Calculated properties

Formula, Symmetry, System, Method, Remark, Result
In3GaBr3, Pm-3m, -, DFT-LDA, doubtful, N(E) within ~0.4 eV of E_F 0.278 states/eV per atom
AgCuI2, P3m1, "(11-20) surface, 10.8 Å film", r2SCAN meta-GGA, -, γ_surf 0.07 J m⁻²
Ta5VC6, C2/m, "(100) surface, 6.6 Å film", DFT (PBE), -, work function Φ 3.52 eV
rhombohedral ScTlSe2 (11-20), "R-3m, No. 166", 5.9 Å thick layer, LAK, doubtful: it includes the strain energy of another functional's geometry, γ_surf 0.57 J m⁻²
tetragonal Li4RhH4 (001), "I4/m, No. 87", 6.0 Å thick layer, PET-MAD-S 1.6 (machine-learned potential), -, γ_surf 0.66 J m⁻²
rock-salt CdSe, -, "neutral cadmium vacancy, 32-atom host supercell", DFT (PBE), -, mean outward relaxation of the nearest neighbours around the defect 0.145 Å; largest displacement of a host atom 0.200 Å
tetragonal Ba2Mn2OSe2F2 (100), "I4/mmm, No. 139", 8.5 Å thick layer, DFT (PBEsol), doubtful, maximum site-projected spin moment 3.537 μ_B
tetragonal InAlN2 (110), "I-42d, No. 122", 10.0 Å thick layer, rev-vdW-DF2, -, electron affinity 4.49 eV
ScGaAl6N8, P1, -, PW91, doubtful: it includes the strain energy of another functional's geometry, excess enthalpy over a mechanical mixture of Cm GaAl3N4 and Cm ScAl3N4 5.218 meV/atom
tetragonal LaGe2NbO8, "I-4m2, No. 119", -, SevenNet-0 (machine-learned potential), -, formation energy -2.22 eV atom⁻¹
orthorhombic Cu2SO4, "Fddd, No. 70", "neutral sulfur antisite on the copper site, pure-element reservoirs, 28-atom supercell", r2SCAN+D3(BJ), -, E_f 0.93 eV
hexagonal TaNbN2 (11-20), "P-6m2, No. 187", 4.4 Å thick layer, DFT (PBEsol), -, γ_surf 2.81 J m⁻²
Zn2SeS, Cm, -, DFT (PBEsol), -, atomic volume 20.8 Å³ per atom
cubic LiAuCuIn (110), "F-43m, No. 216", 6.6 Å thick layer, PET-OMAD-S (machine-learned potential), -, γ_surf 0.86 J m⁻²
WReB, Fmmm, "(110) surface, 8.1 Å film", DFT (PBE), -, work function Φ 4.43 eV
tetragonal HfZrS4, "I-4m2, No. 119", -, DFT (PBE), -, atomic volume 24.1 Å³ per atom
CdGeSe2, R3m, -, r2SCAN meta-GGA, -, theoretical band gap 0.27 eV
NiGe, -, "(001) thin film, ~9 Å thick", DFT (PBEsol), doubtful, N(E) within ~0.2 eV of E_F 0.487 states/eV per atom
trigonal Li6TaNb2O6, "P-31m, No. 162", -, DFT (PBE), doubtful: it includes the strain energy of another functional's geometry, formation energy -1.71 eV atom⁻¹
cubic Ti2MnCo, "Fm-3m, No. 225", "tungsten-on-titanium substitution, on 1 of 16 sublattice sites", rSCAN, -, N(E) within ~0.4 eV of E_F 0.467 states/eV per atom; spin polarisation in the vicinity of the Fermi level 46.98 %; maximum site-projected spin moment 0.992 μ_B
WZ GaAs (11-20), -, 6.0 Å thick layer, DFT (PBEsol), -, mean nearest-neighbour (NN) spacing 2.447 Å; slab thickness between the outermost nuclei 4.457 Å; shortest interatomic distance 2.426 Å
trigonal Ta3NbN4Br4, "P3m1, No. 156", -, DFT-LDA, -, atomic volume 16.5 Å³ per atom
Cu3Au-type MnPt3 (111), -, 15.6 Å thick layer, r2SCAN meta-GGA, -, total magnetic moment per atom 1.16 Bohr magnetons per atom
orthorhombic Au4Ag (001), "Immm, No. 71", 14.7 Å thick layer, DFT (PBE), -, mean nearest-neighbour (NN) spacing 2.875 Å; slab thickness between the outermost nuclei 12.99 Å; shortest interatomic distance 2.849 Å